Computed values

Task: estimate the scalar-relativistic PBE0 result for an isolated pair of neutral Pd and La atoms (lowest electronic state found, head-on collision, by centre-of-mass energy) (remark: not checked against measurements).
Answer: closest-approach distance at 1000 eV 0.722 Å and closest-approach distance at 3000 eV 0.524 Å